First-principles data

We ran r2SCAN on AuLiSb in P4/nmm and found that its a-axis length is 4.668 Å, its c-axis length is 6.162 Å, its mass per unit volume is 8.054 g/cc, its average nearest-neighbor distance ⟨d<sub>NN</sub>⟩ is 2.789 Å, its minimum first-shell coordination distance d<sub>min</sub> of Li is 2.821 Å and its maximum first-shell Li–neighbour separation r<sub>max</sub> is 3.301 Å.